First-principles data

crystal	system	theory	remark	ionization energy [eV]
BiSbSTe2	2D form, bilayer, parallel stacking, Te over Sb	r2SCAN+D4	doubtful	5.02